r2SCAN+rVV10 run on atomic N adsorbed on hydroxylated wurtzite ZnO(10-10), with 3.0 terminal OH, 3.0 bridging OH and 3.0 H2O per nm², areal density of adsorbates: 0.75 nm⁻² (remark: at best metastable, as a reacted form is lower in r2SCAN+rVV10; a bond of the surface opens) finished: shortest adsorbate–surface N–Zn distance = 1.95 Å, shortest adsorbate–surface N–O distance = 1.42 Å, smallest H-acceptor separation among surface-donated O-H···N hydrogen bonds = 1.60 Å